Simulation summary

NaCl-type HfC by GGA-PBE → ΔE_f -1.0 eV atom⁻¹; vs experiment: formation enthalpy -230.3 kJ/mol (B1, 298 K)